Computed values

## LaRh(010) surface (Cmcm)
DFT (PBE) results
work function: 2.78 eV

## K4Lu9Na5O18 (C2/m)
r2SCAN meta-GGA results
density: 6.95 g/cm³
energy above competing phases: 19 meV/atom
cohesive energy: 5.74 eV/atom

## TiC on nitride planes Al·Al·Al·Al·Al·Al·Al·Al·Al·Al·Al·Al·Al·Al on GaN at +0% strain, In in channel plane 3
PBE results
remark: planes in order from the GaN
sheet density: 20.4 10¹²/cm²
mean barrier height: 2.19 eV
least buckling of a nitride plane: 0.58 Å
depth of the electron gas: 5.86 Å
subband splitting: 0.947 eV

## Mn2Ni3Sn2(111) surface (P-4m2)
learned potential, on a structure that it relaxed and DFT didn't results
adsorption energy of H by a learned potential, on a structure that it relaxed and DFT didn't: -0.66 eV

## O3-NaO2Sc
r2SCAN meta-GGA results
energy of formation: -3.11 eV per atom

## CaHF (P42/mmc)
r2SCAN meta-GGA results
energy of formation: -2.44 eV per atom

## ScGa2AlO6 (R3)
HSE06 hybrid DFT results
computed least direct gap: 6.06 eV
computed band gap with spin-orbit coupling: 5.98 eV

## B2Ir2O (I4/mmm)
DFT (PBE) results
energy of formation: -0.60 eV per atom

## Ca2ZnO2Br2 (I4/mmm)
r2SCAN+rVV10 results
volume: 18.4 Å³ per atom

## HfMoGe (Pnma)
r2SCAN meta-GGA results
volume: 17.1 Å³ per atom

## CH3|Ge2|Br at +1.2% strain with 6×10¹² holes per cm²
r2SCAN meta-GGA results
Stark shift of the gap: -34 meV

## Ga3NiRh (P3m1)
DFT (PBE) results
energy of formation: -0.46 eV per atom